{"compound": "NiPdTe", "space_group": "Pnma", "system": "(210) surface, no spin", "method": "GGA-PBEsol", "surface energy [J/m²]": 0.94}
{"compound": "BaPd₃Sn (110)", "space_group": "Imma, No. 74", "method": "r2SCAN meta-GGA", "surface energy [J/m²]": 0.99}
{"compound": "trizinc diantimonide (101)", "space_group": "P4₂/nmc, No. 137", "method": "r2SCAN+rVV10", "surface energy [J/m²]": 0.41}
{"compound": "Ir2Al3", "space_group": "Immm", "system": "(013) surface", "method": "r2SCAN meta-GGA", "surface energy [J/m²]": 1.84}
{"compound": "rock-salt yttrium nitride (100)", "method": "r2SCAN meta-GGA", "surface energy [J/m²]": 1.13}
{"compound": "La₂Pd₄Zn₅ (012)", "space_group": "Fmmm, No. 69", "method": "RPBE", "remark": "perhaps lowered by a distortion", "surface energy [J/m²]": 0.84}
{"compound": "LaCuAl₃ (103)", "space_group": "I4mm, No. 107", "method": "r2SCAN meta-GGA", "surface energy [J/m²]": 1.42}
{"compound": "Ag₃BiTe₄ (110)", "space_group": "P2/m, No. 10", "method": "r2SCAN+rVV10", "remark": "perhaps lowered by a distortion", "surface energy [J/m²]": 0.32}